Computed values

| crystal | system | method | remark | result |
|---|---|---|---|---|
| amorphous Al2O3 with 7.2 OH per 100 Å² of surface | reaction Mo(CO)6 → Mo(CO)5* + CO at a full inhibitor layer of hexafluoroacetylacetone (enol) (bound by Hhfac + OH* → C5HO2F6* + H2O; 2.7 per nm²), less one molecule per cell,, 1.11 nm² supercell | r²SCAN+rVV10 | an unconfirmed saddle; one patch of a glass that a learned potential made; the slab has a lower form | d_TS(Mo–O), reacting atoms 2.73 Å; d_TS(Mo–C), reacting atoms 2.71 Å |
| W (110), bare | reaction MoOF4 → MoF4* + O* at a full inhibitor layer of butanethiol (bound by BuSH → C4H9* + S* + ½ H2; 2.7 per nm²), 1.48 nm² supercell | r²SCAN+rVV10 | an unconfirmed saddle; the inhibitors move aside, over an unknown barrier | d_TS(Mo–O), reacting atoms 2.02 Å; d_TS(Mo–W), reacting atoms 2.59 Å; d_TS(O–W), reacting atoms 2.76 Å |
| amorphous SiO2 with 4.1 OH per nm² | reaction Mo(CO)6 → Mo(CO)5* + CO at a full inhibitor layer of butanoic acid (bound by nPrCOOH + OH* → C4H7O2* + H2O; 3.4 per nm²), 1.45 nm² cell | r²SCAN+rVV10 | one patch of a glass that a learned potential made; the slab has a lower form | d_TS(Mo–O), reacting atoms 3.21 Å; d_TS(Mo–C), reacting atoms 3.63 Å |
| amorphous Si3N4 with 4.3 NH2 and 4.3 NH per nm² | reaction [C5HF6O2]* + MoO2Cl2 → Cl* + [C5HF6O2]MoO2Cl at a full inhibitor layer of hexafluoroacetylacetone (enol) (bound by Hhfac + NH2* → C5HO2F6* + NH3; 1.7 per nm²), 1.16 nm² cell | r²SCAN+rVV10 | one patch of a glass that a learned potential made; the slab has a lower form | d_TS(Mo–O), reacting atoms 2.54 Å; d_TS(Cl–Si), reacting atoms 3.22 Å; d_TS(Mo–Cl), reacting atoms 2.42 Å; d_TS(O–Si), reacting atoms 3.00 Å |
| bare Mo(110) | reaction [O]* + MoCl5 → Cl* + [O]MoCl4 at a full inhibitor layer of butanoic acid (bound by nPrCOOH → C4H7O* + O* + ½ H2; 3.9 per nm²), 1.54 nm² cell | r²SCAN+rVV10 | - | reacting Mo-O distance at the transition state (shorter of two) 2.16 Å; larger reactive Mo-O separation at the transition state 2.39 Å; reacting Mo-Cl distance at the transition state (shorter of two) 2.53 Å; larger reactive Mo-Cl separation at the transition state 2.86 Å |